Simulation summary

1. Pb3C2Ge (space group Imm2): PW91 calculated bandgap energy 0.0 eV
2. ordered Si0.5Sn0.5 (space group F-43m): DFT (LDA) calculated bandgap energy 0.4 eV
3. SbBN2 (space group Pmma): vdW-DF calculated bandgap energy 0.0 eV
4. LiO4I (space group I41/a): GW (G₀W₀@PBE) calculated bandgap energy 4.8 eV
5. high quartz (silica), under biaxial strain of +3% in the (11-20) plane: DFT-PBEsol calculated bandgap energy 5.4 eV [observed: unstrained SiO2 (amorphous, fused silica): band gap 9.0 eV (298 K)]
6. Pb2ZrHfO6 (space group R3m), +0.8% uniaxial strain along [0001]: HSE06@PBE calculated bandgap energy 4.1 eV
7. ordered Mg0.75Zn0.25O (space group Pm-3m), +1.5% shear deformation between [001] and [110]: DFT-PBEsol calculated bandgap energy 2.2 eV
8. germanium monosulfide, 2D slab, under an in-plane biaxial strain of +1%: DFT-PBEsol (remark: doubtful: it relaxed to a cell whose proportions differ from the given one's by over 8%) calculated bandgap energy 1.4 eV
9. Ru6BSi2 (space group P-62m), on the lattice of Ni6BSi2: DFT-PBE calculated bandgap energy 0.0 eV
10. ordered W0.25Mo0.75S2 (space group Pmm2), under biaxial strain of +2% in the (010) plane: optB86b-vdW calculated bandgap energy 0.6 eV
11. TlReS4 (space group I41/amd), external pressure of 3 GPa: HSE06@PBE calculated bandgap energy 1.1 eV
12. alpha-PbO (space group P4/nmm): DFT-HSE06 calculated bandgap energy 1.9 eV [observed: band gap 1.92 eV (α-PbO litharge, tetragonal)]
13. LiBGeO4 (space group I-4), under biaxial strain of +1.2% in the (001) plane: HSE06@PBE calculated bandgap energy 6.6 eV
14. CoNi3Si8 (space group R-3m), +3.38% shear strain between [1-100] and [11-20]: DFT-PBE calculated bandgap energy 0.0 eV
15. MnFe2Ni3 (space group P4/mmm), -0.8% biaxial strain in the (001) plane: DFT (LDA) calculated bandgap energy 0.0 eV
16. Cs5Sr2As3 (space group I4/mmm): r2SCANh calculated bandgap energy 0.8 eV